MS-B86bl run on Sc3AsSeS in Imm2, -0.5% isotropic strain within the (001) plane finished: atomic volume = 20 Å³/atom
PBEsol run on NiPd2Si4 in C2/m, uniaxially strained by -1.6% along [100] (remark: doubtful: it relaxed to a cell whose proportions differ from the given one's by over 8%) finished: atomic volume = 15 Å³/atom